DFT results

[r²SCAN+rVV10 with HSE06 band edges] monoclinic SnGeS₃ [#14], native Ge interstitial, in the growth limit that most favours this defect (remark: further charges may be stable): formation energy ΔEf with the Fermi level at the center of the bandgap = 1.44 eV
[r²SCAN+rVV10 with HSE06 band edges] trigonal Cd₂SeS [#156], H interstitial defect, in the growth limit that most favours this defect (remark: further charges may be stable): formation energy ΔEf with the Fermi level at the center of the bandgap = 1.26 eV
[r²SCAN with HSE06 band edges] stannite-type Cu₂ZnSnS₄, substitutional Al impurity at the Zn site, in the growth limit that most favours this defect: formation energy ΔEf with the Fermi level at the center of the bandgap = 0.42 eV
[r²SCAN with HSE06 band edges] orthorhombic Th₂S₅ [#60], substitutional Br impurity at the S site, Wyckoff 4c, x = 0, y = 0.75, z = 0.25, in the chemical potential limit that most favors the defect: formation energy ΔEf with the Fermi level at the center of the bandgap = 1.25 eV
[r²SCAN with HSE06 band edges] orthorhombic Si₂(CN₂)N₂ [#41], substitutional P impurity at the Si site, in equilibrium with the host's decomposition products: formation energy ΔEf with the Fermi level at the center of the bandgap = 0.93 eV
[r²SCAN with HSE06 band edges] tetragonal Na₅Nd₄Si₄O₁₆F [#82], substitutional Er impurity at the Na site, 8g (0.09, 0.39, 0.48), in the defect's most favourable growth limit: formation energy ΔEf with the Fermi level at the center of the bandgap = -0.89 eV
[r²SCAN with HSE06 band edges] cubic BeTe [#216], Li interstitial defect, in the growth limit that most favours this defect: formation energy ΔEf with the Fermi level at the center of the bandgap = 1.31 eV
[r²SCAN with HSE06 band edges] luzonite-type InGa₃N₄, substitutional Mg impurity at the Ga site, in equilibrium with the host's decomposition products: formation energy ΔEf with the Fermi level at the center of the bandgap = 0.87 eV
[r²SCAN+rVV10 with HSE06 band edges] rhombohedral RbYS₂ [#166], Y vacancy defect, in the growth limit that most favours this defect (remark: further charges may be stable): formation energy ΔEf with the Fermi level at the center of the bandgap = 2.92 eV
[r²SCAN with HSE06 band edges] pectolite (NaCa₂Si₃O₈(OH)), substitutional P impurity at the Si site, 2i site at (0.36, 0.76, 0.55), under the growth conditions most favorable for the defect: formation energy ΔEf with the Fermi level at the center of the bandgap = 1.07 eV
[r²SCAN with HSE06 band edges] tetragonal Ag₂MgSnS₄ [#111], substitutional Li impurity at the Mg site, in the growth limit that most favours this defect: formation energy ΔEf with the Fermi level at the center of the bandgap = 0.23 eV
[r²SCAN with HSE06 band edges] orthorhombic Ge₂ON₂ [#36], Ge vacancy defect, in equilibrium with the host's decomposition products (remark: further charges may be stable): formation energy ΔEf with the Fermi level at the center of the bandgap = 6.80 eV